Simulation summary

| Formula | Space group | Case | Theory | Remark | Result | measured |
|---|---|---|---|---|---|---|
| trigonal In3Pd2 | #164 | - | r²SCAN-L | doubtful | near-Fermi-level density of states (DOS, window half-width ≈ 0.4 eV) 0.322 states/eV per atom | - |
| tetragonal Ru2LaSi2N | #139 | - | optB86b-vdW | - | near-Fermi-level density of states (DOS, window half-width ≈ 0.4 eV) 0.367 states/eV per atom | - |
| rhombohedral Hf4CaS8 | #166 | Ti(Hf) (site 1 of 2), 1 out of 8 | DFT-r2SCAN | - | near-Fermi-level density of states (DOS, window half-width ≈ 0.4 eV) 0.348 states/eV per atom | - |
| tetragonal ZnRhMg | #107 | Sn(Zn), 1 out of 9 | r²SCAN+rVV10+SOC | - | near-Fermi-level density of states (DOS, window half-width ≈ 0.4 eV) 0.285 states/eV per atom | - |
| hexagonal Co3CeB2 | #191 | Al(Co), 1 out of 18 | r²SCAN+rVV10+SOC | - | near-Fermi-level density of states (DOS, window half-width ≈ 0.4 eV) 0.664 states/eV per atom | - |
| rhombohedral BaBiO3 | R-3 | Mn substituting for Bi (site 2 of 2), 1 in 6 | DFT-PBEsol | doubtful: the moment doesn't fit the electron count, so bands are partly filled on this k-mesh | near-Fermi-level density of states (DOS, window half-width ≈ 0.4 eV) 0.133 states/eV per atom; spin polarization near the Fermi level 14.90 %; net magnetic moment of the simulation cell (spin only) 3.081 Bohr magnetons; maximum spin magnetic moment on a single atom 2.612 Bohr magnetons | - |
| rhombohedral Pd4PtSe8 | #166 | - | r²SCAN+SOC | - | near-Fermi-level density of states (DOS, window half-width ≈ 0.4 eV) 0.395 states/eV per atom | - |
| rhombohedral Cu4BaAs2 | #166 | Si(As), 1 out of 8 | r²SCAN+SOC | - | near-Fermi-level density of states (DOS, window half-width ≈ 0.4 eV) 0.271 states/eV per atom | - |
| triclinic Zn2Ag10Ba | #2 | neutral Va(Ag) (site 6 of 6), periodic cell with 26 atoms | DFT-r2SCAN | - | near-Fermi-level density of states (DOS, window half-width ≈ 0.4 eV) 0.320 states/eV per atom | - |
| tetragonal Ni2CoSb | #123 | - | optB88-vdW | - | near-Fermi-level density of states (DOS, window half-width ≈ 0.4 eV) 0.893 states/eV per atom | - |
| CsCl-type iron monosilicide | - | In(Si), 1 out of 16 | DFT-r2SCAN | doubtful: the average over energy may be far from the value at the Fermi level itself, and can even change the other way | near-Fermi-level density of states (DOS, window half-width ≈ 0.4 eV) 0.193 states/eV per atom | - |
| tetragonal CoRu3Ca2Ge4 | #115 | - | SG4 | - | near-Fermi-level density of states (DOS, window half-width ≈ 0.4 eV) 0.582 states/eV per atom | - |
| In3PAs2 | P-3m1 | neutral In vacancy (next to 6 As), 24-atom cell | DFT-PBEsol | - | near-Fermi-level density of states (DOS, window half-width ≈ 0.4 eV) 0.528 states/eV per atom | - |
| cubic NiIrY2 | #225 | neutral Va(Y), periodic cell with 32 atoms | r²SCAN+rVV10 | - | near-Fermi-level density of states (DOS, window half-width ≈ 0.4 eV) 0.495 states/eV per atom | - |
| tetragonal BiTeS2O | #129 | neutral Te(Bi), periodic cell with 40 atoms | DFT-HSE06 | - | near-Fermi-level density of states (DOS, window half-width ≈ 0.4 eV) 0.143 states/eV per atom | - |
| L12 GaFe3 | #221 | - | BEEF-vdW | - | near-Fermi-level density of states (DOS, window half-width ≈ 0.4 eV) 0.619 states/eV per atom; spin polarization near the Fermi level -24.47 %; maximum spin magnetic moment on a single atom 2.346 Bohr magnetons | GaFe3 (Fm-3m): ordered moment = 1.5 μB (for Fe, 298 K, site A) |